Simulation summary

Q: What does r2SCAN+rVV10 give for CaF2 (110) [Fm-3m] covered by CaNb2O6 (100) [Pbcn]?
A: The work of separation is 1.21 J/m², the shortest distance across is 2.19 Å and the interface dipole is -1.74 eV.

Task: estimate the r2SCAN+rVV10 result for Rb2Se (110) [Fm-3m] covered by NaCl (100) [Fm-3m].
Answer: work of separation 0.298 J/m², shortest distance across 2.93 Å and interface dipole 0.439 eV

Task: estimate the r2SCAN+rVV10 result for RbLaSe2 (0001) [R-3m] covered by SnSe2 (0001) [P-3m1].
Answer: work of separation 0.281 J/m², shortest distance across 3.33 Å and interface dipole 2.97 eV

Task: estimate the r2SCAN+rVV10 result for GaAs (100) [F-43m] covered by NaYS2 (10-14) [R-3m].
Answer: work of separation 0.814 J/m², shortest distance across 2.49 Å and interface dipole -1.31 eV

Task: estimate the r2SCAN+rVV10 result for Na3OCl (100) [Pm-3m] covered by Ag (100) [Fm-3m] (remark: this method failed a lab check: work of separation).
Answer: work of separation 0.841 J/m²

Q: What does r2SCAN+rVV10 give for Fm-3m Pt(111) on Pna21 LiB3O5(100) (remark: this method failed a lab check: work of separation)?
A: The work of separation is 0.589 J/m².

Q: What does r2SCAN+rVV10 give for AlO2H (100) [Pnma] covered by Pd (100) [Fm-3m] (remark: this method failed a lab check: work of separation)?
A: The work of separation is 0.661 J/m².

Q: What does r2SCAN+rVV10 give for Fd-3m ZrMo2(111) on P6/mmm ThIr5(0001)?
A: The work of separation is 7.20 J/m², the shortest distance across is 2.60 Å and the contact potential is -1.87 eV.

Q: What does r2SCAN+rVV10 give for InSe (0001) [P63/mmc] covered by YPt2 (111) [Fd-3m] (remark: this method failed a lab check: work of separation)?
A: The work of separation is 1.48 J/m².

Task: estimate the r2SCAN+rVV10 result for InP (110) [F-43m] covered by MgH2 (110) [P42/mnm].
Answer: work of separation 0.474 J/m², shortest distance across 1.44 Å and interface dipole -0.539 eV

Task: estimate the r2SCAN+rVV10 result for CuGaS2 (110) [I-42d] covered by Mg2Si (110) [Fm-3m], lattice match 2.
Answer: work of separation 0.953 J/m², shortest distance across 2.28 Å and interface dipole -1.02 eV

Q: What does r2SCAN+rVV10 give for HfTe2 (0001) [P-3m1] covered by YB6 (111) [Pm-3m]?
A: The work of separation is 0.454 J/m², the shortest distance across is 2.95 Å and the contact potential is -0.907 eV.